amorphous In-Ga-Zn-O (In:Ga:Zn = 1:1:2), O atom (of a hydroxyl; neighbours Zn at 1.90 Å (which has 4 O), Zn at 2.06 Å (4 O), In at 2.32 Å (6 O); H at 1.008 Å; 1.01 Å from the defect) at interstitial H (charge +1; as a hydroxyl; nearest metals Zn at 2.4 Å, Zn at 2.6 Å, Zn at 2.8 Å, Ga at 2.9 Å and In at 3.0 Å) by HSE06 ΔSCF on r2SCAN geometries (remark: a learned potential made the glass; includes a lasting rearrangement of the glass; without the cell's charged background, about 0.2 eV higher per unit of positive charge) => core-level O 1s binding-energy shift (relative to its element's mean in the defect-free film) 1.51 eV
hydroxylated monoclinic HfO2(001) (bridging OH density 7.6 nm⁻²), band of the antisymmetric Hf-O stretch of OH bonded to two Hf (3 modes per cell) at the reacting site before the step O-H* + (O)2HfCl2* → (O)3HfCl* + HCl (earlier: HfCl4 binds at O-H and loses Cl as HCl, then the grafted group loses Cl as HCl to another O-H; one surface proton had also moved), cell area 1.1 nm² by GGA-PBEsol (remark: not checked against measurements; less sure, as it couples to atoms that were held) => infrared intensity (per cell, field normal to the surface) 21 km/mol
gaseous RuCl(CO), name: carbonylchlororuthenium by binary-encounter-Bethe (BEB) theory on G0W0 levels//ωB97X-D3(BJ) (remark: not checked against measurements; a ground state's spin is unsure) => peak total electron-impact ionization cross section 12.5 Å², electron energy at the peak of the ionization cross section 76 eV
silicon-I, pair made of S at a substitutional site and Zn at a substitutional site (SSi–ZnSi), spin magnetic moments of 1 and 0 μB in charge states +1 and 0, respectively by HSE (remark: the carrier changes its orbital on the way; from an extrapolated curve; such barriers missed their lab check, and real ones can be far lower) => classical capture barrier from the configuration-coordinate curves (electron capture at charge +1) 1.36 eV, Marcus capture barrier (electron capture at charge +1) 1.81 eV, classical capture barrier from the configuration-coordinate curves (hole capture at charge 0) 0.02 eV, Marcus capture barrier (hole capture at charge 0) 0.02 eV
gaseous RuH(SiCl3)(PhEt), PhEt: ethylbenzene by ωB97X-D3(BJ) => dipole moment 5.35 D
near-interface H interstitial at HfO2 on GaN(0001), interface 2: HfO2 on the (000-1) N-terminated face of GaN, site 2.4 Å into the GaN, bonded to 1 N at q = +1, to 3 Ga at q = -1 by HSE (remark: one site in one model; shallow levels aren't counted; its depth differs with its charge) => stable charge across the gap of GaN 1 e
enol form of acetylacetone adsorbed on the clean NiO(100) surface, non-dissociative adsorption, θ = 0.73 nm⁻² by r2SCAN+rVV10 (remark: no Hubbard U) => shortest bond from adsorbate O to surface Ni 2.15 Å, largest change in C-O bond length on adsorption 0.017 Å, largest change in C-C bond length on adsorption -0.012 Å
CH3CH(CH3)OH adsorbed on Mo(110) precovered with 2.3 (Cp) per nm², 1.75 nm² cell by rev-vdW-DF2 => shortest bond from adsorbate O to surface Mo 2.31 Å, C-C bond length within the adsorbate 1.51 Å, C-O bond length within the adsorbate 1.48 Å
the gas-phase silylation Ti(CH3)2Cp2 + SiH4 → Ti(SiH3)(CH3)2Cp + CpH by ωB97M-V//ωB97X-D3(BJ) (remark: not checked against measurements) => reaction enthalpy at 298 K 168.0 kJ/mol, Gibbs energy of reaction at 100 °C and 1 bar 136.4 kJ/mol, Gibbs energy of reaction at 200 °C and 1 bar 128.3 kJ/mol, Gibbs energy of reaction at 300 °C and 1 bar 120.3 kJ/mol, Gibbs energy of reaction at 400 °C and 1 bar 112.3 kJ/mol
ordered Hf0.5Zr0.5O2 (space group Pc), substitutional Zn impurity at the Hf site (ZnHf), polar orthorhombic phase, Hf and Zr in alternate (001) planes, charge -1, spin 1/2, about C1 symmetry, nucleus: Zr with 7 O at 2.01 to 2.28 Å, 2.28 Å from the atom with the most spin by PBEsol on HSE06 geometries (remark: this charge is never the stable one; the isotropic part is numerically unsure by about 3 MHz; the isotropic part lacks core polarization) => isotropic ⁹¹Zr hyperfine coupling a 7.18 MHz
(101) α-cristobalite SiO2 bearing 4.9 NH2 groups per nm², etch step (*O)2SiF2 + HF(g) + HF(g) → (*O)SiF3 + *OH + HF(g) (HF breaking the Si-O back bond, with a second HF as the proton's relay; once the site has reacted with 1 HF), 1.63 nm² surface cell by transition-state theory on rev-vdW-DF2//r2SCAN+rVV10 (remark: r2SCAN+rVV10 missed its lab check on barriers; a higher saddle may lie on the way; the surface is metastable, as it has a lower form) => log10 of the rate constant of crossing the barrier in s⁻¹ (from the adsorbed state, 25 °C) -9.2, log10 of the rate constant of crossing the barrier in s⁻¹ (from the adsorbed state, 250 °C) -0.1, log10 of the rate constant of crossing the barrier in s⁻¹ (from the adsorbed state, 600 °C) 4.8
amorphous In-Ga-Zn-O (In:Ga:Zn = 1:3:2), O atom (bonded to 2 Ga and 2 Zn; 3.16 Å from the defect) at an O vacancy holding one H (charge +1; as H on metal; the missing O was bonded to 1 Ga and 3 Zn; nearest metals Zn at 1.9 Å, Zn at 1.9 Å, Ga at 2.4 Å, Zn at 3.0 Å and Ga at 3.4 Å) by r²SCAN (remark: such values missed their lab check; a learned potential made the glass) => quadrupole coupling C_Q of ¹⁷O -2.62 MHz, field-gradient asymmetry η 0.45
monoclinic ZrO2 (space group P21/c), Ga on Zr's site next to a vacancy of O, charge +2, spin 1/2, on the O site with 3 Zr at a mean 2.09 Å, about C1 symmetry, nucleus: Zr with 7 O at 2.04 to 2.30 Å, 4.47 Å from the atom with the most spin by DD-PBE0 on HSE06 geometries (remark: the isotropic part lacks core polarization) => axial ⁹¹Zr hyperfine coupling b (A∥ = a + 2b) -0.79 MHz
amorphous In-Ga-O with In:Ga = 1:5, O atom (bonded to 1 In and 2 Ga; 3.58 Å from the defect) at interstitial H (charge -1; as H on metal; nearest metals Ga at 1.9 Å, In at 1.9 Å, Ga at 3.0 Å, Ga at 3.2 Å and Ga at 3.5 Å) by r²SCAN (remark: such values missed their lab check; a learned potential made the glass; usually not the lowest form at this charge) => quadrupole coupling C_Q of ¹⁷O 5.11 MHz, field-gradient asymmetry η 0.59
α-aluminum oxide (space group R-3c), pair made of a substitutional C impurity at the Al site and a substitutional Ca impurity at the Al site (CAl–CaAl), charge state -2 by r²SCAN (remark: such values missed their lab check, which had only other elements) => initial-state Al 2p binding-energy shift from the perfect crystal (one atom 2.8 Å from the defect's centre) -0.44 eV, initial-state Al 2p binding-energy shift from the perfect crystal (one atom 3.5 Å from the defect's centre) -1.30 eV
amorphous Ga-Zn-O with Ga:Zn = 1:1, O atom (of a hydroxyl; neighbours Ga at 1.89 Å (which has 4 O), Ga at 1.92 Å (4 O); H at 0.982 Å; 0.98 Å from the defect) at interstitial H (charge +1; as a hydroxyl; nearest metals Ga at 2.4 Å, Ga at 2.5 Å, Ga at 2.6 Å, Zn at 2.9 Å and Zn at 3.1 Å), 1 eV broadening applied, energy calibrant: measured ZnO peak by r2SCAN with a full core hole (remark: such values missed their lab check; a learned potential made the glass; includes a lasting rearrangement of the glass) => onset of the O K-edge absorption (where the cross-section reaches 0.25 Mb) 534.50 eV, centroid of the O K-edge absorption (over 528 to 548 eV) 539.77 eV, peak energy of the O K-edge absorption (1st of 2 peaks) 537.1 eV, peak energy of the O K-edge absorption (2nd of 2 peaks) 538.7 eV